Computed values

Compound; System; Method; Remark; Average magnitude of C_Q(⁶⁷Zn) over 6 such Zn sites [MHz]; Lowest absolute value of C_Q(⁶⁷Zn) across 6 Zn-occupied sites [MHz]; Greatest magnitude of C_Q = e²qQ/h for ⁶⁷Zn among 6 sites where the species is Zn [MHz]; ⁶⁷Zn NQCC (C_Q) magnitude scatter (1σ, N = 6 Zn sites) [MHz]
amorphous In-Zn-O with In:Zn = 2:1; "metal with a share of the trapped electrons at interstitial H (charge -1; with two electrons trapped on metals)"; HSE06 on r2SCAN geometries; "such values missed their lab check; a learned potential made the glass; most sites may ionize in a larger cell; some sites aren't minima in HSE06; some sites include a lasting rearrangement of the glass; most sites are probably less stable than at charge +1"; 22.3; 14.9; 31.7; 6.9